| Formula | Symmetry | System | Functional | Remark | Result |
|---|---|---|---|---|---|
| HfTiWSn | P4mm | - | r²SCAN+SOC | - | volume per atom 19 Å^3/atom |
| LiHfPtTl | F-43m | - | MACE-MPA-0 (machine-learned potential) | - | formation energy per atom -0.5 eV/atom |
| ordered Zn1.5Cd0.5OS | C2 | +2% (001) biaxial strain | r²SCAN | - | volume per atom 17 Å^3/atom |
| ZrPd3Si2 | P6/mmm | - | AM05 | - | formation energy per atom -0.6 eV/atom |
| MgZn3Hg2S5Se | Cm | - | PBEsol | - | volume per atom 22 Å^3/atom |
| Pt4Zn | I4/m | - | MACE-MPA-0 (machine-learned potential) | - | formation energy per atom -0.2 eV/atom |
| Cs2RbRhF6 | R-3 | +1.5% shear strain between [11-20] and [0001] | PBEsol | - | calculated energy band gap 2.1 eV |
| Ba3Sr3P3ICl2 | Cm | -1.2% (001) biaxial strain | PET-OMat-S (machine-learned potential) | without LO-TO splitting | highest-frequency Γ mode without LO–TO splitting 245 cm^-1 |